Calculations on Mn at the Σ9 (221)[1-10] symmetric tilt grain boundary in fcc Cu (one solute atom per 0.77 nm²) with DFT (PBEsol) (remark: only its sign in r2SCAN was checked against measurements) yield a Rice-Wang change in the work of separation per solute atom (negative if embrittling) (solute left where the cleavage finds it) of 0.13 eV. With DFT (r2SCAN), we obtain for Ni at the Σ7 (21-30)[0001] symmetric tilt grain boundary in hcp Ru (one solute atom per 0.61 nm²) (remark: only its sign was checked against measurements; the host has moments that may be an artifact) a Rice-Wang change in the work of separation per solute atom (negative if embrittling) (solute left where the cleavage finds it) of -0.16 eV and a change in the work of separation per area (solute left where the cleavage finds it) of -0.04 J/m². Calculations on Cl at the bcc Mo Σ5 (310)[001] symmetric tilt GB (1 solute atom per 0.78 nm²) with RPBE (remark: only its sign in r2SCAN was checked against measurements) yield a Rice-Wang change in the work of separation per solute atom (negative if embrittling) (solute at its most stable site on either fracture surface) of -4.72 eV. With DFT (r2SCAN), we obtain for Si substituting for Ni at the Σ5 (310)[001] symmetric tilt grain boundary in CsCl-type NiAl (one solute atom per 0.78 nm²) (remark: not checked against measurements; the host has moments that may be an artifact) a Rice-Wang change in the work of separation per solute atom (negative if embrittling) (solute at its most stable site on either fracture surface) of -1.17 eV, a change in the work of separation per area (solute at its most stable site on either fracture surface) of -0.24 J/m² and a free-surface segregation energy from a substitutional site in bulk NiAl (negative if bound) (solute at its most stable site on either fracture surface) of -2.74 eV.